Calculated properties

| Crystal | Symmetry | System | Method | Result |
|---|---|---|---|---|
| cubic KNbO3 | - | uniaxial [001] strain of +2% | r2SCAN | median of the energy distribution of optical transitions 5.386 eV; E(ε) − E(0) 5.640 meV/atom; applied uniaxial stress (σ > 0 for tension) 7.205 GPa |
| Ga2MgTe4 | Ama2 | - | PBEsol | median of the energy distribution of optical transitions 3.641 eV; relative energy vs. I-42m ordering 13.84 meV/atom |
| CaCl6CsSb | P312 | biaxially strained by +1% in the (0001) plane | r2SCAN | median of the energy distribution of optical transitions 7.891 eV; E(ε) − E(0) 0.513 meV/atom; ⟨σ∥⟩ (tension positive) 0.250 GPa |
| ordered ZnSe0.5S0.5 | Pmc2_1 | - | G0W0+BSE | median of the energy distribution of optical transitions 5.316 eV |
| MgTe | P4_2/mnm | uniaxial [100] strain of +1%, laterally clamped | r2SCAN | median of the energy distribution of optical transitions 5.625 eV; E(ε) − E(0) 0.340 meV/atom; applied uniaxial stress (σ > 0 for tension) 0.358 GPa |
| Mg3Al2P4 | C2/c | at 6 GPa | r2SCAN | median of the energy distribution of optical transitions 5.024 eV |
| CHN | I4mm | under 2 GPa pressure | HSE06+BSE | median of the energy distribution of optical transitions 10.16 eV |
| Cd3GeS3Te | Amm2 | - | revTPSS | median of the energy distribution of optical transitions 4.129 eV |
| ordered Sc0.125Al0.75Ga0.125N | P3m1 | - | rSCAN | median of the energy distribution of optical transitions 8.751 eV |
| CdSnTe4Zn2 | I-4 | - | PBEsol | median of the energy distribution of optical transitions 3.360 eV |
| SrPO3 | I4/mmm | - | r2SCAN | median of the energy distribution of optical transitions 7.358 eV |
| NaP3 | C2/m | - | PBEsol | median of the energy distribution of optical transitions 1.304 eV |
| 2H-Se2W | - | +2.25% shear, axes [1-100] and [11-20] | HSE06+BSE | median of the energy distribution of optical transitions 3.917 eV |
| Na2Se4SiZn | I-42m | constrained to the Na2CdSiSe4 lattice | PBEsol | median of the energy distribution of optical transitions 5.122 eV |
| ordered Sn0.25Ge0.5Si0.25S2 | P-4 | - | r2SCAN | median of the energy distribution of optical transitions 6.171 eV |
| AgBaSbSr | F-43m | constrained to the BaSrAgBi lattice | r2SCAN | median of the energy distribution of optical transitions 1.155 eV |